Ba-substituted Pbca ZrO2 (antipolar orthorhombic), Ba/(all cations) = 3.12%, compensating O vacancy site fraction = 1.56%, clamped to the polar phase's (001) plane at +1% biaxial strain, in its own lowest orientation, one quasi-random Zr31BaO63 cell by r²SCAN+rVV10 → mean Bader charge of Ba 1.54 e, mean Bader charge of Zr 2.68 e, mean Bader charge of O -1.34 e